Computed values

1. bare W(110), surface W atom (bonded to H and 10 W; level with the adsorbate-free surface's top heavy atom; one of 2 alike) beside reacted BuSH (split into C4H9S (on W) and H (on W)), coverage 0.88 per nm²: RPBE ΔSCF on r2SCAN+rVV10 geometries (remark: its lab check passed, but had no case like this; other products may be lower) W 4f7/2 core-electron binding energy (CEBE) from E_F on a scale anchored to one measured line 31.18 eV, W 4f7/2 CLS relative to the substrate component -0.21 eV